First-principles data

| formula | space group | case | functional | result |
|---|---|---|---|---|
| In2NP | R3m | v_P^{×} defect, 28-atom simulation cell | LAK | electronic density of states near the Fermi level (within about 0.4 eV) 0.085 states/eV per atom |
| iridium phosphide Ir2P | - | (111) film, thickness ~10 Å, Rh replacing the outermost Ir atoms | DFT-PBE | calculated band gap 0.0 eV |